Computed values

We ran r2SCAN on BaSr2Zn4 (Immm) and found that its formation enthalpy is -0.2 eV atom⁻¹.
When KAgIBr₆ (P1) is calculated with r2SCAN+rVV10, the formation enthalpy is -0.5 eV atom⁻¹.
When Ti2Nb8Rh (C2/m) is calculated with r2SCAN, the formation enthalpy is -0.1 eV atom⁻¹.
We ran r2SCAN on SrIr3Ge7 (R-3c) and found that its formation enthalpy is -0.4 eV atom⁻¹.
We ran r2SCAN on Ca₂InF₇ (P2₁/c) and found that its formation enthalpy is -3.7 eV atom⁻¹.
When MgCu₆Si₂ (P4/mmm) is calculated with r2SCAN, the formation enthalpy is 0.0 eV atom⁻¹.
We ran r2SCAN on Li₂BaSiO₄ (P6₃cm) and found that its formation enthalpy is -2.9 eV atom⁻¹.
We ran r2SCAN on Fr₂AmB₂O₇ (C2/c) and found that its formation enthalpy is -2.4 eV atom⁻¹.
We ran r2SCAN+rVV10 on NaYGeCl₆ (P3̄1c) and found that its formation enthalpy is -2.0 eV atom⁻¹.
When InZr3Te6 (P21/m) is calculated with r2SCAN+rVV10, the formation enthalpy is -0.9 eV atom⁻¹.
When C₈H₈BrClO (P2₁/c) is calculated with r2SCAN+rVV10, the formation enthalpy is -0.2 eV atom⁻¹.
When C₈H₁₆CuN₈Pt (P1̄) is calculated with r2SCAN+rVV10, the formation enthalpy is -0.1 eV atom⁻¹.
We ran r2SCAN+U on BaNi₃FeO₈ (C2/m) and found that its formation enthalpy is -1.4 eV atom⁻¹.
We ran r2SCAN+U on Na2YPuO4 (P2/m) and found that its formation enthalpy is -2.9 eV atom⁻¹.
When AgGaP2S6 (C2) is calculated with r2SCAN+rVV10, the formation enthalpy is -0.4 eV atom⁻¹.
When PuPdPH (P6̄m2) is calculated with r2SCAN, the formation enthalpy is -0.9 eV atom⁻¹.
We ran r2SCAN on GaOF (P2₁/c) and found that its formation enthalpy is -2.4 eV atom⁻¹.
When Ba₃SrCa₅ (P6₃/mcm) is calculated with r2SCAN, the formation enthalpy is 0.0 eV atom⁻¹.
When EuCd₁₁ (I4₁/amd) is calculated with r2SCAN, the formation enthalpy is -0.2 eV atom⁻¹.
When Ti₅MnCo₆ (Cmmm) is calculated with r2SCAN, the formation enthalpy is -0.4 eV atom⁻¹.
When AuCu3-type ScGa₃ is calculated with r2SCAN, the formation enthalpy is -0.5 eV atom⁻¹.
When Sr₃Pd₂₀Ge₆ (Fm3̄m) is calculated with r2SCAN, the formation enthalpy is -0.6 eV atom⁻¹.
When EuAu3 (Cmcm) is calculated with r2SCAN, the formation enthalpy is -0.7 eV atom⁻¹.
We ran r2SCAN+rVV10 on Cs₂FeTe₂ (Ibam) and found that its formation enthalpy is -0.9 eV atom⁻¹.
When BaSrPtAg (F4̄3m) is calculated with r2SCAN, the formation enthalpy is -0.5 eV atom⁻¹.
When Rb₂PuBr₄Cl₂ (C2/m) is calculated with r2SCAN+U, the formation enthalpy is -2.0 eV atom⁻¹.
When Y₂RhGe₃ (Pmm2) is calculated with r2SCAN, the formation enthalpy is -0.8 eV atom⁻¹.
We ran r2SCAN on RbAgCO₃ (Ibca) and found that its formation enthalpy is -1.4 eV atom⁻¹.
We ran r2SCAN on Ba₂Ag₅In₅ (Pmmm) and found that its formation enthalpy is -0.3 eV atom⁻¹.
When BaPtGe₃ (I4mm) is calculated with r2SCAN, the formation enthalpy is -0.7 eV atom⁻¹.
We ran r2SCAN on La₇Mg (Fm3̄m) and found that its formation enthalpy is 0.0 eV atom⁻¹.
We ran r2SCAN on Ca8Ga2Al (Immm) and found that its formation enthalpy is -0.2 eV atom⁻¹.